v2-sregTM gives FePd2Cu in P4/mmm, #123 a net moment of 0.88 μB per atom.